B3LYP-D4/C-PCM with no outer waters predicts that [TiF3(OH)(H2O)2] in water (distorted octahedral, S = 0) has a max. harmonic vib. freq. of 3829 1/cm.